Si4O5N2-on-silicon system with (001) substrate orientation, N vacancy (charge +1; 1.9 Å into the amorphous Si4O5N2 from the interface; nearest its centre are O at 0.2 Å, Si at 1.7 Å and Si at 1.8 Å) in a stack by PBEsol on HSE06 geometries (remark: atoms' shifts narrowly missed their lab check; one small model of the interface; atoms move off their sites) -> initial-state Si 2p binding-energy shift caused by the defect (one atom 3.3 Å from the defect's centre, the lower in value of 2 sorts there) 0.53 eV, initial-state Si 2p binding-energy shift caused by the defect (one atom 3.3 Å from the defect's centre, the higher in value of 2 sorts there) 0.72 eV, initial-state Si 2p binding-energy shift caused by the defect (one atom 3.5 Å from the defect's centre) 0.46 eV, initial-state O 1s binding-energy shift caused by the defect (one atom 3.5 Å from the defect's centre) 0.33 eV
SiO2/strained-Si0.5Ge0.5(001) (in-plane lattice constant of Si), interstitial H (charge 0; spin moment 1 μB; 0.6 Å into the amorphous SiO2 from the interface; nearest its centre are H at 0.0 Å, Si at 1.5 Å and O at 2.5 Å) in a stack by PBEsol on HSE06 geometries (remark: atoms' shifts narrowly missed their lab check; one small model of the interface; the alloy is an ordered stand-in; includes a wider rearrangement of the stack) -> initial-state Si 2p binding-energy shift caused by the defect (one atom 1.5 Å from the defect's centre) -0.19 eV, initial-state O 1s binding-energy shift caused by the defect (one atom 2.5 Å from the defect's centre, the lower in value of 2 sorts there) 0.00 eV, initial-state O 1s binding-energy shift caused by the defect (one atom 2.5 Å from the defect's centre, the higher in value of 2 sorts there) 0.38 eV, initial-state O 1s binding-energy shift caused by the defect (one atom 2.7 Å from the defect's centre) 0.04 eV, initial-state O 1s binding-energy shift caused by the defect (mean over 2 atoms 2.8 Å from the defect's centre) 0.08 eV, initial-state Si 2p binding-energy shift caused by the defect (one atom 3.1 Å from the defect's centre) -0.16 eV